{"formula": "nitrogen substituting for oxygen in amorphous indium gallium zinc oxide (In:Ga:Zn = 1:2:1)", "case": "at an O site originally bonded to Ga at 1.88 Å, Ga at 1.93 Å, Ga at 1.98 Å", "xc": "r2SCAN", "remark": "a learned potential made the glass; not checked against measurements, and a related check on crystals missed; a single hole may be bound too weakly; one site in one model", "(0/+1) defect level below the bottom of the conduction band [eV]": 0.52, "(0/+1) defect level above the top of the valence band [eV]": 0.98}
{"formula": "lanthanum on hafnium's site in a stack of monoclinic HfO2(001) sandwiched between Ti3AlC(001) electrodes", "case": "8.3 Å from the electrode's outer plane at interface 2, in the monoclinic HfO2, at a site bonded to 7 O, 7.5×10¹³ per cm²", "xc": "HSE06", "remark": "one site in one model; run without spin", "charge state at the electrode Fermi level [e]": -1, "number of electrons the electrode gains from the defect, from Bader analysis": -0.21, "nearest-neighbor distance of the La atom, to O [Å]": 2.24, "net Bader charge of the La atom [e]": 2.19}
{"formula": "Si(100)-2×1 saturated with one OH and one H per dimer (OH groups aligned on one side of the row)", "case": "band of the antisymmetric deformation of CH3 bonded to Si (6 modes per cell) at the reacting site after the step O-H* + SiMe3(NMe2) → O-SiMe3* + HNMe2, 1.2 nm² cell", "xc": "PBEsol", "remark": "not checked against measurements; the product may have lower forms", "IR intensity per cell with the field normal to the surface [km/mol]": 6.2}
{"formula": "Ge (germanium)", "sg": "Fd-3m, #227", "case": "Te substituting for Ge at the (111) coherent twin boundary, charge 0", "xc": "PBEsol on r2SCAN geometries", "remark": "not checked against measurements; the reference site may not be converged; the charge may not stay on the guest; a lower structure may be missing", "ΔE_seg (site adjacent to the fault plane, nearest position, negative = segregation favored) [eV]": -0.114, "ΔE_seg (most favorable site near the fault, negative = segregation favored) [eV]": -0.213}
{"formula": "wurtzite AlN doped with 16.7% Gd on the cation sites", "case": "(0001) film at -3% biaxial strain, one quasi-random Al40Gd8N48 cell, single domain", "xc": "r2SCAN+rVV10", "remark": "not checked against measurements", "stiffness matrix element C11 [GPa]": 345, "stiffness matrix element C12 [GPa]": 169, "stiffness matrix element C13 [GPa]": 124, "stiffness matrix element C33 [GPa]": 357, "stiffness matrix element C44 [GPa]": 76}
{"formula": "CH2C(C)CHC/Ru(0001) adsorption system", "xc": "optB88-vdW//rev-vdW-DF2", "remark": "the same calculation in rev-vdW-DF2 missed its lab check", "formation energy ΔE_f with respect to gaseous CH4 and H2 [eV]": 4.49}
{"formula": "intermetallic Cu2TiAl", "sg": "Fm-3m, #225", "xc": "RPBE", "remark": "not checked against measurements", "ballistic conductance per unit area across the (001) plane [×10¹⁵ S/m²]": 0.588, "ballistic conductance per unit area across the (110) plane [×10¹⁵ S/m²]": 0.627, "ballistic conductance per unit area across the (111) plane [×10¹⁵ S/m²]": 0.669, "direction-averaged specific Sharvin conductance [×10¹⁵ S/m²]": 0.633}
{"formula": "α-aluminum oxide", "sg": "R-3c, #167", "case": "iridium interstitial defect, net spin 1 μB at charge 0 and 0 μB at charge -1, in a metastable form at charge 0", "xc": "HSE06", "remark": "one charge is never the lowest (negative U); such energies were too low in their lab check", "vertical emission energy for recombination of a conduction band electron with the defect in charge state 0 [eV]": 1.46, "vertical absorption energy for exciting an electron from the defect at charge -1 to the conduction band [eV]": 4.74, "E_em^vert (h⁺ capture, initial q = -1) [eV]": 3.37, "vertical hole photoionization energy of the defect in charge state 0 [eV]": 6.66}
{"formula": "monoclinic zirconium dioxide", "sg": "P2_1/c, #14", "case": "germanium dopant on a zirconium site, net spin 0 μB at charge 0 and 1 μB at charge -1", "xc": "HISS", "remark": "one charge is never the lowest (negative U); this method missed its lab check", "(-1/0) defect level above the top of the valence band [eV]": 4.60, "(-1/0) defect level below the bottom of the conduction band [eV]": 1.53}
{"formula": "α-gallium(III) nitride", "case": "copper interstitial defect, charge +1, no free-carrier scattering, 1e20 defects/cm³", "xc": "PBEsol (partly with r2SCAN force constants) + T-matrix and Boltzmann transport", "remark": "the same calculation in r2SCAN missed its lab check on dopants that give free carriers; the defect's scattering is probably a little low", "mode-averaged phonon-defect scattering rate at ν = 1 THz [ns⁻¹]": 0.089, "mode-averaged phonon-defect scattering rate at ν = 1.5 THz [ns⁻¹]": 0.65, "mode-averaged phonon-defect scattering rate at ν = 2 THz [ns⁻¹]": 3.7, "mode-averaged phonon-defect scattering rate at ν = 3 THz [ns⁻¹]": 80, "mode-averaged phonon-defect scattering rate at ν = 4 THz [ns⁻¹]": 82, "mode-averaged phonon-defect scattering rate at ν = 6 THz [ns⁻¹]": 88}
{"formula": "amorphous InGaZnO4 quenched at 270 K/ps", "case": "O atom (bonded to 1 In, 1 Ga and 2 Zn at 1.90 to 2.23 Å), defect-free, quenched sample 1", "xc": "r2SCAN", "remark": "such values missed their lab check; a learned potential made the glass", "¹⁷O quadrupolar coupling constant C_Q [MHz]": -2.08, "asymmetry parameter of the nuclear quadrupole interaction": 0.59}
{"formula": "amorphous SiO2 surface with 4.1 OH groups per nm²", "case": "band of the bend of CH bonded to two C and Hf (the 5th highest in wavenumber of 5 such; 3 modes per cell) at the reacting site before the step O-H* + O-Hf(C5H5)(NMe2)2* → (O)2Hf(C5H5)(NMe2)* + HNMe2 (earlier: HfCp(NMe2)3 binds at O-H and loses NMe2 as HNMe2), 1.5 nm² cell", "xc": "PBEsol", "remark": "not checked against measurements; one small patch, and a learned potential made the glass; rough, from few k-points", "IR intensity per cell summed over both in-plane directions [km/mol]": 51}
{"formula": "the reaction SiHF3* → SiHF2* + F* on Si-terminated C54-TiSi2(111)", "xc": "harmonic transition-state theory on rev-vdW-DF2", "remark": "this method missed its lab check on barriers; a pose with a barely broken bond is lower; a lower path, on which other bonds change too, may exist", "log₁₀ of the forward rate constant k_f (s⁻¹) at 200 °C": 0.2, "log₁₀ of the forward rate constant k_f (s⁻¹) at 300 °C": 2.3, "log₁₀ of the forward rate constant k_f (s⁻¹) at 400 °C": 3.7}
{"formula": "gas-phase dissociation Mo(NtBu)Cl2 → Mo(NtBu)Cl + Cl", "xc": "PBE0-D3(BJ)//ωB97X-D3(BJ)", "remark": "not checked against measurements", "bond strength (BDE, 0 K) [eV]": 4.19}
{"formula": "layer of adsorbed P atoms on Mo/Si-terminated tetragonal MoSi2(110)", "case": "1.25 nm² cell", "xc": "RPBE//rev-vdW-DF2", "remark": "not checked against measurements", "average formation energy per adsorbate at a coverage of 14.4 nm⁻², relative to gas-phase PH3 and H2 [eV]": -0.16, "average formation energy per adsorbate at a coverage of 15.2 nm⁻², relative to gas-phase PH3 and H2 [eV]": -0.10}
{"formula": "bare molybdenum(110)", "case": "reaction MoCl5 → MoCl4* + Cl* at a full inhibitor layer of 2,2,6,6-tetramethyl-3,5-heptanedione (enol) (bound by Hthd → C11H19O2* + ½ H2; 1.3 per nm²), less one molecule per cell,, 1.54 nm² cell", "xc": "optB88-vdW//r2SCAN+rVV10", "remark": "not checked against measurements; its electronic state is in doubt", "reaction energy with the products still adsorbed, referenced to the separated reactants [eV]": -7.17}
{"formula": "electron-attachment-induced cleavage of vapor-phase Ge(O)H2 into neutral GeH2 and the atomic oxygen anion", "xc": "r2SCAN-D4//ωB97X-D3(BJ)", "remark": "not checked against measurements", "thermochemical threshold at 0 K [eV]": 3.21}
{"formula": "T-phase (P4mm) PbTiO3 (001) layer between two grounded V (001) contacts", "case": "17 cation planes thick, ending in TiO2, bcc V strained to fit the film, abrupt single-domain model", "xc": "LDA on r2SCAN+rVV10 geometries", "remark": "the same calculation in HSE06 missed its lab check; the electrode is strained by up to 7.9%; sensitive to the k-mesh; carriers spilled into the film in r2SCAN+rVV10, so barriers and fields reflect a pinned band edge, not the interface", "Schottky barrier for electrons Φ_Bn (P away from the contact) [eV]": -0.02, "Φ_n (P pointing toward the interface) [eV]": -0.34, "Φ_p (P pointing away from the interface) [eV]": 1.61, "E_F − E_V at the interface that the polarisation points towards [eV]": 1.92}
{"formula": "indium gallium oxide (amorphous, 3 In per 1 Ga)", "case": "Ga atom (bonded to 5 O; 3.58 Å from the defect) at interstitial H (charge +1; as a hydroxyl; nearest metals In at 2.4 Å, Ga at 2.6 Å, In at 2.7 Å, In at 2.9 Å and Ga at 3.2 Å)", "xc": "r2SCAN", "remark": "not checked against measurements; a learned potential made the glass; without the cell's charged background, about 0.2 eV higher per unit of positive charge; with the core hole its sign may differ", "initial-state Ga 1s binding energy relative to the average for gallium in the defect-free film [eV]": 0.07, "initial-state ΔBE(Ga 1s) vs. the same atom without the defect [eV]": 0.03}
{"formula": "P substituting for Al at the Σ3 (112)[1-10] symmetric tilt grain boundary in CsCl-type RuAl", "case": "one solute atom per 0.87 nm²", "xc": "r2SCAN", "remark": "not checked against measurements; the host has moments that may be an artifact", "Rice-Wang change in work of separation per solute atom, solute at its most stable site on either fracture surface (negative if embrittling) [eV]": -0.95, "ΔW_sep (solute at its lowest-energy fracture-surface site) [J/m2]": -0.17, "surface segregation energy from a substitutional site in bulk RuAl, solute at its most stable site on either fracture surface (negative if bound) [eV]": -0.89}
{"formula": "amorphous multicomponent oxide with In, Ga and Zn cations in a mole ratio of 10:1:1", "case": "O atom (neighbours Zn at 2.02 Å (which has 4 O), In at 2.15 Å (5 O), In at 2.17 Å (5 O), In at 2.22 Å (6 O); H at 2.26 Å; 2.26 Å from the defect) at interstitial H (charge -1; as H on metal; nearest metals In at 1.7 Å, In at 2.2 Å, Zn at 2.3 Å, Zn at 3.4 Å and In at 3.5 Å)", "xc": "HSE06 ΔSCF on r2SCAN geometries", "remark": "not checked against measurements; a learned potential made the glass; usually not the lowest form at this charge; includes a lasting rearrangement of the glass; without the cell's charged background, about 0.2 eV higher per unit of positive charge", "O 1s binding energy relative to the average for oxygen in the defect-free film [eV]": 0.52}
{"formula": "elementary step CH3C* → CH2C* + H* on the Ni-terminated (100) surface of δ-Ni2Si (axes b < a < c)", "xc": "rev-vdW-DF2", "remark": "not checked against measurements", "energy change of the surface reaction, each species adsorbed on its own [eV]": 0.06}
{"formula": "individual Mo adatom on the bare Ta-terminated (0001) face of θ-phase TaN", "xc": "r2SCAN+rVV10", "remark": "this method missed its lab check on metal adatoms; the program warned about an electronic state; the slab's magnetism may be an artefact", "adsorption energy referenced to the isolated gas-phase atom (negative if bound) [eV]": -4.982}
{"formula": "gas-phase dissociation Si(NHtBu)2 → Si(NHtBu) + NHtBu", "xc": "B2GP-PLYP-D3(BJ)//ωB97X-D3(BJ)", "remark": "not checked against measurements", "bond strength (BDE, 0 K) [eV]": 3.95}
{"formula": "isolated Pt(ads) at step B (triangular microfacet) of Cu(111)", "xc": "PBEsol", "remark": "the same calculation in r2SCAN+rVV10 missed its lab check on barriers; the adatom is metastable, as it's lower once it enters or rearranges the surface", "migration barrier on the upper terrace, by hopping [eV]": 0.043, "energy barrier for hops parallel to the step, at its lower edge [eV]": 0.550, "energy barrier for an adatom at the upper step edge to hop down to the lower terrace [eV]": 0.988, "ΔE_ES for the hopping mechanism, E_TS(descent) − E_TS(terrace) [eV]": 0.811, "E_ex for descent of the step (from the upper edge) [eV]": 0.024, "excess energy of the exchange-descent transition state over the terrace-diffusion transition state [eV]": -0.153}
{"formula": "Al_6 cluster adsorbed on Ir(111)", "case": "lowest form found, unreacted with the surface", "xc": "RPBE", "remark": "the same calculation in r2SCAN+rVV10 missed its lab check; a larger cell may hold a lower, longer shape", "E_(N−1) + E_1 − E_N (adsorbed clusters and isolated adatom) [eV]": 0.49}
{"formula": "monoclinic P21/c Hf0.25Zr0.75O2 doped with 3.12% Ce on the cation sites", "case": "stress-free, one quasi-random Zr24Hf7CeO64 cell", "xc": "r2SCAN+rVV10", "mean static relative permittivity at constant strain": 19.7, "smallest principal static relative permittivity, strain-clamped": 16.1, "median principal value of the static relative permittivity tensor, constant strain": 20.6, "highest principal component of the static clamped-strain permittivity": 22.3}
{"formula": "Ge-terminated Si(001)-(2×1), clean apart from the reaction site, with Ge as the top atomic layer", "case": "reaction PH* → P* + H* (decomposition of an adsorbed fragment; the group's H moves to a surface Ge atom that is two bonds from its site) bridging the two atoms of one dimer (Ge and Ge), 2.36 nm² cell", "xc": "r2SCAN+rVV10", "zero-point vibrational energy correction to the barrier height [eV]": -0.09, "ΔZPE of reaction [eV]": -0.02}
{"formula": "the gas-phase reaction OsO3 → OsO2 + O", "xc": "PBE0-D3(BJ)", "d(Os-O) to the leaving ligand in the reactant [Å]": 1.677, "sum of Wiberg-Mayer bond orders to the leaving ligand": 1.59, "reciprocal of the compliance constant of the bond that breaks [N/m]": 950, "Q_Bader(L), L = leaving ligand, reactant geometry [e]": -0.73, "bond snapping energy (electronic, unrelaxed fragments) [kJ/mol]": 608}
{"formula": "S occupying Al sites at the coincidence-lattice interface of Al3Sc(111) against N-terminated TiN(111)", "case": "one solute atom per 0.87 nm², matched at 1:4 surface cells, rotated by 0°, TiN strained by -3.4% and -3.4%", "xc": "PBEsol", "remark": "the same calculation in r2SCAN missed its lab check; an idealized interface, with no sites tried inside the TiN; the conductor would break within itself first", "Rice-Wang embrittlement energy per solute atom, signed negative for embrittlers and positive for cohesion enhancers, solute ending up on the Al3Sc fracture surface [eV]": -1.25}
{"formula": "surface step C2H5* + O* → C2H4* + OH* on the (111) face of platinum", "xc": "harmonic transition-state theory on RPBE//rev-vdW-DF2", "200 °C forward rate constant per site at unit coverages, log10(k/s⁻¹)": -1.4, "300 °C forward rate constant per site at unit coverages, log10(k/s⁻¹)": 0.9, "400 °C forward rate constant per site at unit coverages, log10(k/s⁻¹)": 2.6, "log10 of the reverse rate coefficient in s⁻¹ per surface site at 300 °C, for unit coverages of the reacting species": 0.2}
{"formula": "isolated neutral Be–Ar atom pair", "case": "lowest electronic state found, relative to the separate atoms", "xc": "scalar-relativistic MP2", "remark": "not checked against measurements", "interaction energy at a separation of 2.2 Å [eV]": 0.883, "interaction energy at a separation of 2.4 Å [eV]": 0.577, "interaction energy at a separation of 2.6 Å [eV]": 0.359, "interaction energy at a separation of 2.8 Å [eV]": 0.212, "interaction energy at a separation of 3 Å [eV]": 0.116, "interaction energy at a separation of 3.25 Å [eV]": 0.047}